Compound, System, Theory, Remark, Mean number of Ru neighbours of P, Mean number of P neighbours of Ru, Mean number of Ru neighbours of Ru
a-Ru₈₀P₂₀, "non-spin-polarized DFT, bonding tolerance of 0.45 Å on the covalent radii sum", r²SCAN, a learned potential made the glass, 8.18, 2.05, 10.20